Computed values

When RbPtO₆I (112̄0) [P312] (5.2 Å thick layer) is calculated with HSE06, the γ_surf is 0.90 J/m^2. We ran r2SCAN on La₂PdO₂ [I4/mmm] and found that its enthalpy of formation is -2.66 eV atom⁻¹. We ran r2SCAN on an Al atom occupying a Ni lattice site (AlNi) (site 1 of 3) in Mg₃Ni₅O₈ [R3̄m] (1 of 10 replaced) (remark: not the ground state) and found that its substitutional energy is -3.32 eV. We ran PBEsol on a neutral Ar interstitial (Arᵢ) in In₃Se₂ [R3̄m] (supercell of 35 atoms, under indium-rich conditions) and found that its E_form is 2.17 eV. When Cs₂AgAuCl₂Br₄ [I4/mmm] is calculated with r2SCAN+D3(BJ)+SOC, the conduction-band effective mass is 0.49 m0. When a Mn atom occupying a Mg lattice site (MnMg) in zincblende MgSe [F4̄3m] (1 of 27 replaced) is calculated with PBEsol+SOC, the total spin moment per cell is 5.001 μB, the largest local magnetic moment (spin contribution) is 4.278 μB and the highest atom-resolved orbital moment m_L in absolute value is 0.012 μB. When a neutral missing Cd atom (VCd) (site 1 of 3) in Cd₃InAlO₆ [R3m] (33-atom supercell, elemental reference states) is calculated with AM05 (remark: doubtful: it includes the strain energy of another functional's geometry), the E_form is 5.01 eV. We ran PBEsol on Ga substituting for Zn in Ca2ZnN2 [I4/mmm] (1 in 5) and found that its unit-cell edge length a is 3.545 Å, its c is 12.47 Å, its average distance from the impurity site to the 2 nearest atoms is 1.784 Å and its relative change in volume per atom is -0.175 %. We ran PBEsol on a N atom occupying a S lattice site (NS) in Cu₃AsS₄ [I4̄2m] (1 of 16 replaced) and found that its DOS near E_F (about ±0.4 eV) is 0.337 states/eV per atom. We ran r2SCAN on a Se atom occupying a S lattice site (Se_S) (site 1 of 4) in Zr₂TiVS₈ [P3̄m1] (1 of 24 replaced) and found that its total spin moment per cell is 3 μB and its largest local magnetic moment (spin contribution) is 1.350 μB. When PdCu [R3̄m] is calculated with PBEsol, the DOS near E_F (about ±0.4 eV) is 0.585 states/eV per atom. We ran mBEEF on HfPdNi (110) [I4mm] (11.6 Å thick layer) and found that its DOS near E_F (about ±0.2 eV) is 0.559 states/eV per atom. We ran r2SCAN+rVV10 on a Mg atom occupying an In lattice site (MgIn) (3-fold site) in In₃Se₄ [R3̄m] (1 of 12 replaced) and found that its unit-cell edge length a is 3.993 Å, its c is 38.15 Å, its average distance from the impurity site to the 3 nearest atoms is 2.597 Å and its relative change in volume per atom is -0.461 %. When Al3GaP3Sb [Amm2] is calculated with SevenNet-0 (machine-learned potential), the atomic volume is 22.5 Å³/atom. When a Hf atom occupying a Ti lattice site (HfTi) in Ti₃Se₄ [P6₃/m] (1 of 12 replaced) is calculated with rMS-RPBEl (remark: doubtful: it includes the strain energy of another functional's geometry), the substitutional energy is -0.04 eV. We ran LDA on PdNi2 [P-3m1] and found that its computed band gap is 0.00 eV.